Relaxed structures from a DFT study of interstitial H near the interface of orthorhombic HfO2(100) on amorphous SiO2

They can include metastable forms and reference structures, such as a clean host or a free molecule. Learned potentials proposed many of the starting structures, and made any amorphous part.

A periodic cell (HHf100O348Si74, charge -1), relaxed in HSE06:
523
Lattice="11.312 11.2991 0 -11.2096 11.2991 0 0 0 25.829" pbc="T T T"
O -1.608 7.971 0.015
O -0.084 10.215 0.04
O -1.568 19.277 0.017
O -0.046 21.524 0.036
O -4.489 12.368 0.124
O 2.885 6.014 0.151
O -6.321 7.635 0.224
O 4.944 7.643 0.222
O 6.766 12.378 0.155
O 2.925 17.309 0.176
O 0.353 6.769 0.323
O -4.021 8.842 0.261
O 7.241 8.853 0.272
O -1.932 13.192 0.264
O 9.325 13.21 0.292
O 0.385 18.067 0.333
O -8.818 10.92 0.378
O 2.457 10.923 0.399
O 4.921 15.447 0.421
O -6.323 15.457 0.407
Hf -8.812 13.133 0.95
Hf 2.45 13.139 0.948
Hf -2.138 15.412 0.941
Hf -2.18 4.118 0.953
Hf 1.102 4.965 0.969
Hf 1.136 16.257 0.957
Hf -7.715 9.299 1.094
Hf 3.552 9.297 1.102
Hf -0.006 8.571 1.199
Hf 0.039 19.878 1.196
Hf 4.62 5.873 1.294
Hf -4.453 10.685 1.251
Hf 6.806 10.689 1.271
Hf -5.327 14.09 1.335
Hf 4.673 17.168 1.299
Hf -3.064 7.379 1.402
Hf -0.788 11.906 1.428
Hf 10.472 11.911 1.437
Hf 5.929 14.094 1.357
Hf -3.017 18.682 1.409
O -2.504 10.704 1.742
O -0.39 3.7 1.846
O 8.756 10.714 1.755
O -6.986 12.909 1.78
O 4.272 12.906 1.79
O -0.35 14.994 1.836
O -4.701 6.186 1.876
O 1.857 8.429 1.898
O -4.657 17.497 1.88
O 1.901 19.732 1.895
O 0.941 1.09 2.447
O 2.012 3.387 2.433
O -5.945 10.055 2.394
O 5.312 10.053 2.408
O 0.992 12.392 2.448
O -3.547 14.624 2.402
O 7.722 14.621 2.418
O 2.06 14.695 2.421
O -2.402 5.59 2.571
O 3.189 5.563 2.642
O -7.114 7.88 2.643
O -1.376 7.904 2.557
O 4.152 7.873 2.647
O -2.358 16.89 2.568
O -1.324 19.205 2.558
O -0.269 10.193 2.67
O -4.747 12.316 2.703
O 6.51 12.315 2.725
O 3.262 16.865 2.661
O -0.219 21.492 2.673
O 0.715 6.123 2.941
O 0.769 17.414 2.941
O -3.783 8.638 2.981
O 7.478 8.645 2.988
O -8.242 10.685 3.011
O 3.017 10.679 3.027
O -5.926 15.312 3.01
O 5.343 15.305 3.024
O -1.494 1.626 3.109
O -1.448 12.922 3.097
Hf 0.258 2.836 3.612
Hf -4.226 5.094 3.642
Hf 2.415 7.298 3.615
Hf -6.612 11.812 3.596
Hf 4.642 11.81 3.607
Hf 0.307 14.137 3.604
Hf -4.182 16.397 3.637
Hf 2.464 18.593 3.611
Hf -2.023 9.657 3.71
Hf 9.238 9.659 3.718
Hf 3.417 4.057 4.007
Hf -0.996 6.279 4.018
Hf -5.627 8.554 3.959
Hf 5.633 8.557 3.97
Hf -9.998 10.831 3.977
Hf 1.257 10.836 3.98
Hf -3.293 13.105 4.008
Hf 7.97 13.104 4.021
Hf 3.469 15.355 4.011
Hf -0.948 17.574 4.013
O -0.958 4.222 4.518
O -5.456 6.498 4.472
O 5.8 6.5 4.476
O 1.245 8.751 4.499
O -3.2 11.056 4.515
O 8.069 11.057 4.532
O -7.724 13.265 4.453
O 3.537 13.264 4.461
O -0.918 15.519 4.507
O 1.303 20.05 4.501
O 0.51 1.28 5.012
O -1.733 8.074 5.046
O -6.217 10.314 5.007
O 5.043 10.319 5.022
O 0.556 12.585 5.015
O -3.944 14.853 5.036
O 7.324 14.853 5.047
O -1.683 19.372 5.048
O 2.738 5.803 5.105
O 2.79 17.1 5.105
O 1.669 3.535 5.208
O -2.825 5.803 5.196
O -7.334 8.045 5.237
O 3.923 8.054 5.24
O -0.59 10.337 5.242
O 1.714 14.836 5.188
O -2.779 17.103 5.194
O -0.533 21.633 5.249
O -5.064 12.593 5.286
O 6.207 12.591 5.306
O 0.173 6.512 5.72
O -4.342 8.789 5.671
O 6.919 8.793 5.679
O -8.802 11.044 5.707
O 2.448 11.046 5.716
O -2.091 13.318 5.739
O 9.181 13.319 5.749
O 4.703 15.544 5.71
O -6.559 15.55 5.707
O 0.224 17.812 5.711
Hf -2.196 4.068 6.283
Hf 4.543 6.325 6.266
Hf 0.07 8.603 6.26
Hf -4.446 10.851 6.261
Hf 6.816 10.85 6.28
Hf -8.922 13.088 6.262
Hf 2.336 13.098 6.265
Hf -2.152 15.368 6.277
Hf 4.601 17.616 6.265
Hf 0.122 19.89 6.26
Hf -3.182 7.395 6.584
Hf -7.634 9.63 6.604
Hf 3.627 9.645 6.614
Hf -0.897 11.925 6.603
Hf 10.367 11.92 6.605
Hf -5.39 14.163 6.643
Hf 1.406 16.407 6.639
Hf -3.126 18.694 6.59
Hf 1.351 5.112 6.652
Hf 5.876 14.16 6.657
O -4.865 6.198 7.098
O 1.909 8.513 7.121
O -2.628 10.772 7.145
O -0.323 15.262 7.143
O -4.824 17.509 7.1
O 1.958 19.814 7.13
O -0.368 3.956 7.162
O 8.636 10.782 7.167
O -7.107 13.03 7.172
O 4.155 13.028 7.181
O 0.826 1.128 7.577
O -1.402 7.927 7.624
O -5.876 10.194 7.628
O 5.384 10.202 7.645
O 0.872 12.438 7.585
O -1.348 19.221 7.628
O 3.135 5.642 7.677
O -3.621 14.726 7.689
O 7.655 14.718 7.694
O 3.188 16.936 7.663
O -2.517 5.66 7.813
O -7.005 7.932 7.835
O 4.254 7.944 7.836
O -0.263 10.177 7.799
O -2.477 16.963 7.809
O -0.217 21.466 7.802
O 1.977 3.376 7.909
O -4.725 12.444 7.919
O 6.536 12.45 7.946
O 2.037 14.67 7.862
O 0.761 6.239 8.334
O -3.767 8.518 8.317
O 7.493 8.523 8.321
O 0.813 17.523 8.327
O -1.523 1.738 8.407
O -8.201 10.773 8.353
O 3.057 10.773 8.372
O -1.493 13.025 8.385
O -5.988 15.238 8.403
O 5.284 15.232 8.408
Hf -2.07 9.692 8.848
Hf 0.181 2.86 8.925
Hf -4.344 5.185 8.888
Hf 2.489 7.407 8.864
Hf 9.19 9.678 8.863
Hf -6.495 11.931 8.927
Hf 0.228 14.165 8.907
Hf -4.31 16.502 8.883
Hf 2.549 18.666 8.869
Hf 4.749 11.95 8.959
Hf -10.042 10.758 9.142
Hf -1.093 6.392 9.169
Hf 1.216 10.805 9.173
Hf -1.033 17.663 9.178
Hf 3.405 4.028 9.335
Hf -5.586 8.651 9.271
Hf 5.665 8.673 9.279
Hf -3.323 13.213 9.31
Hf 7.946 13.201 9.326
Hf 3.45 15.294 9.332
O 1.199 8.732 9.64
O 1.263 20.006 9.647
O -5.583 6.565 9.666
O 5.652 6.575 9.671
O -0.973 4.326 9.814
O -1.003 15.604 9.776
O -3.041 11.205 9.918
O 8.25 11.205 9.936
O 3.529 13.25 9.985
O -7.698 13.25 9.962
O 0.62 1.201 10.087
O 0.632 12.532 10.105
O 2.705 5.821 10.239
O -1.706 8.13 10.209
O -6.137 10.416 10.214
O 5.131 10.435 10.235
O 2.785 17.078 10.228
O -1.647 19.406 10.214
O -0.616 10.329 10.321
O -0.54 21.603 10.339
O -2.88 5.94 10.368
O -3.981 15 10.371
O 7.338 14.989 10.372
O -2.863 17.254 10.363
O -7.398 8.144 10.508
O 3.86 8.186 10.512
O 1.571 14.834 10.478
O 1.594 3.521 10.602
O -5.076 12.739 10.565
O 6.208 12.741 10.578
O -4.306 8.905 10.937
O 6.972 8.916 10.93
O 0.005 6.544 11
O -6.601 15.602 11.036
O 4.69 15.568 11.029
O 0.064 17.772 11.008
O -2.147 2.185 11.126
O -8.982 10.816 11.086
O 2.18 10.823 11.123
O -2.146 13.489 11.078
Hf 4.419 6.412 11.428
Hf 0.13 8.642 11.419
Hf -2.247 15.566 11.441
Hf 4.484 17.651 11.416
Hf 0.173 19.872 11.415
Hf -2.252 4.246 11.467
Hf -9.046 12.838 11.482
Hf -4.573 10.917 11.617
Hf 6.707 10.917 11.638
Hf -1.304 11.693 11.626
Hf 10.005 11.686 11.646
Hf 2.132 12.949 11.569
Hf 1.218 5.246 11.834
Hf -3.059 7.526 11.81
Hf -3.016 18.835 11.823
Hf 1.274 16.417 11.912
O -4.9 6.313 12.13
O 6.342 6.358 12.137
Hf -5.347 14.343 12.063
Hf 5.958 14.33 12.09
O 1.818 8.237 12.291
Hf -7.914 9.449 12.274
Hf 3.3 9.554 12.309
O 1.859 19.535 12.293
O -0.45 3.966 12.5
O -2.854 10.995 12.538
O -0.472 15.257 12.499
O 0.289 1.468 12.589
O 8.444 11.021 12.55
O 0.265 12.757 12.587
O 2.986 5.797 12.807
O 3.034 17.14 12.791
O -2.492 5.782 12.945
O -1.392 8.141 12.858
O -0.328 10.278 12.892
O 3.528 12.21 12.891
O -7.749 12.314 12.935
O 2.174 14.597 12.942
O -2.473 17.09 12.948
O -1.343 19.447 12.868
O -0.239 21.576 12.902
O -6.098 10.36 13.037
O -6.644 7.71 13.129
O 5.191 10.325 13.061
O 6.153 12.529 13.071
O -5.136 12.564 13.075
O 4.584 7.716 13.162
O -3.806 15.115 13.178
O 7.548 15.072 13.188
O 1.886 3.271 13.254
Si 0.279 2.852 13.397
Si -0.427 13.941 13.447
Si -5.172 7.181 13.538
O -3.985 8.221 13.517
O 7.267 8.251 13.523
Si 6.07 7.219 13.552
H -1.824 13.488 13.643
O -6.681 14.72 13.559
O 4.696 14.683 13.588
Si -6.429 11.812 13.736
Si 4.851 11.793 13.736
O 0.787 5.836 13.754
O 0.84 17.113 13.778
Si -0.969 9.253 13.982
Si -0.877 20.548 13.989
Si -3.444 5.128 14.106
Si -3.432 16.448 14.107
O -8.507 9.822 14.159
O 2.703 9.856 14.199
Si 3.21 14.762 14.21
Si 2.262 6.12 14.296
Si 2.324 17.374 14.301
Si 3.159 3.512 14.36
O -4.782 5.967 14.585
O -4.752 17.303 14.599
O 0.297 8.728 14.822
O 0.392 19.997 14.807
O -0.274 2.651 14.852
O 0.233 14.078 14.885
O -2.106 9.591 15.085
O 9.214 9.59 15.108
O 2.962 16.114 15.077
Si 1.969 20.179 15.146
O 2.883 4.887 15.15
O 2.513 7.425 15.186
Si 1.867 8.915 15.186
O 2.604 18.686 15.178
O 2.923 13.609 15.334
O -2.553 4.984 15.444
O -6.442 11.973 15.364
O 4.845 11.978 15.361
O -2.53 16.268 15.438
O -8.337 13.66 15.466
O -10.826 11.585 15.98
O 0.508 11.63 15.99
Si -0.25 1.746 16.187
Si 0.032 13.154 16.183
Si -7.087 13.127 16.332
Si 4.137 13.147 16.276
O -1.771 7.359 16.424
O -1.7 18.628 16.409
O -1.568 13.052 16.478
O -6.114 14.429 16.511
O 5.069 14.475 16.479
Si -2.093 8.945 16.582
O 9.511 12.844 16.594
Si -1.977 20.219 16.594
Si -1.873 5.774 16.692
O -9.411 9.497 16.664
O 1.771 9.498 16.72
Si -1.803 17.043 16.676
O -0.408 16.289 17.006
O -0.482 5.021 17.051
Si 0.553 10.477 17.143
Si 0.672 21.731 17.126
O 0.527 2.619 17.301
O -3.678 14.338 17.297
O 7.502 14.397 17.253
O -3.522 9.138 17.379
O 7.811 9.139 17.396
O -0.875 9.702 17.355
O 0.75 13.963 17.381
O -0.732 20.926 17.377
Si -5.135 14.846 17.724
Si 6.04 14.902 17.687
O -7.513 12.696 17.843
O 3.694 12.722 17.793
Si -2.417 13.481 17.775
Si 8.678 13.479 17.819
Si -0.234 3.803 18.101
O -2.674 5.579 18.064
Si -0.095 15.131 18.109
O -5.093 16.42 18.13
O 6.103 16.473 18.106
O -2.57 16.851 18.072
O -10.271 11.238 18.486
O 0.808 11.316 18.509
O -2.949 12.178 18.552
O -1.597 3.104 18.664
O 8.01 12.289 18.671
O -1.436 14.399 18.687
Si -4.223 8.914 18.85
Si 7.098 8.901 18.855
Si -3.966 5.816 18.96
O -5.612 14.012 19.023
O 5.563 14.072 18.986
Si -3.859 17.093 18.975
O 5.484 9.05 19.139
O -5.834 9.05 19.158
O 0.648 4.284 19.339
O -3.983 7.385 19.263
O 7.321 7.366 19.252
Si -6.938 13.14 19.307
Si 4.252 13.175 19.263
O 0.745 15.691 19.333
O 1.29 6.846 19.656
O 1.34 18.244 19.702
O 7.815 9.936 19.874
O -3.513 9.961 19.854
O 10.064 11.317 19.904
Si -2.759 11.38 19.935
Si 8.482 11.4 19.927
Si 0.396 22.254 19.936
O 0.582 9.312 20
Si 0.324 10.887 19.985
O -6.511 11.822 20.107
O 4.698 11.863 20.072
O 0.554 20.682 20.149
O -1.22 11.148 20.243
O 3.306 13.99 20.321
O -3.824 5.072 20.378
Si 1.155 5.395 20.359
O 3.103 8.677 20.361
O -8.196 8.778 20.423
O -7.88 13.963 20.356
O -3.727 16.374 20.409
Si 1.242 16.776 20.373
Si 1.569 8.185 20.523
Si -6.586 8.795 20.592
Si 4.704 8.784 20.557
Si 1.591 19.564 20.602
O 2.619 5.066 20.916
O 2.714 16.435 20.907
O 1.099 11.695 21.126
O -10.248 11.804 21.12
O -3.309 12.286 21.131
O 5.136 15.604 21.205
O -6.122 15.689 21.178
O -6.102 7.436 21.331
O 5.22 7.453 21.322
O 8.1 12.176 21.267
Si 3.589 3.899 21.407
Si 3.608 15.2 21.391
O 5.063 9.938 21.637
O 0.18 5.506 21.651
O -6.178 9.919 21.691
Si -6.529 11.482 21.692
Si 4.735 11.506 21.652
Si -4.624 15.947 21.678
Si 6.634 15.912 21.663
O 0.259 16.834 21.661
O 1.078 7.919 22.049
O 1.142 19.244 22.126
O 7.324 14.572 22.221
O -7.962 11.729 22.332
O -4.001 14.593 22.27
O 3.344 11.768 22.37
Si -3.99 12.995 22.377
Si 7.318 12.977 22.39
Si -9.527 11.984 22.538
O -5.48 12.39 22.515
O 5.818 12.395 22.451
Si 1.766 11.945 22.555
O -4.774 5.768 22.797
Si 0.461 6.614 22.805
O -4.706 17.096 22.818
Si 0.513 17.922 22.837
Si -5.811 7.014 22.87
Si 5.47 7.045 22.87
O 3.406 3.655 23.005
O 3.384 14.958 22.983
O 1.405 2.159 23.142
O 1.427 13.413 23.144
O 4.089 6.713 23.62
O -10.036 10.904 23.644
O 4.133 17.975 23.641
O -0.893 6.763 23.666
O -5.099 8.208 23.726
O 6.169 8.245 23.729
O 1.272 10.862 23.662
O -3.128 12.697 23.723
O -0.855 18.065 23.673
O 1.626 6.223 23.833
O 8.125 12.708 23.769
O 1.665 17.503 23.868
Si 2.533 2.854 24.119
Si 2.546 14.142 24.108
Si 2.831 6.964 24.643
Si 2.878 18.247 24.66
O -7.889 13.035 24.95
O 3.361 13.046 24.946
O 2.661 8.484 25.154
Si -5.396 8.668 25.228
Si 5.868 8.685 25.235
Si -10.12 11.072 25.232
Si 1.161 11.056 25.244
Si -3.298 13.209 25.225
O 2.71 19.773 25.153
Si -1.103 6.43 25.255
Si 7.954 13.224 25.261
Si -1.068 17.733 25.26
O 1.892 3.577 25.482
O -0.613 4.788 25.514
O 1.913 14.872 25.469
O -0.578 16.088 25.505
O -6.065 10.092 25.615
O 5.198 10.105 25.631
O -3.785 14.707 25.591
O 7.466 14.721 25.618
O 0.583 1.236 25.756
O -2.65 5.886 25.8
O 0.643 12.521 25.754
O -2.613 17.189 25.804
